Simulation summary

CaZr2Zn6 (P6/mmm), neutral Zn vacancy, 27-atom cell / r²SCAN / density of states within about 0.4 eV of the Fermi energy: 0.625 states/eV per atom
Ti5Ge (C2/m, no. 12), point defect Sc_Ti (site 1 of 3), site fraction 1/30 / GGA-PBEsol / density of states within about 0.4 eV of the Fermi energy: 1.255 states/eV per atom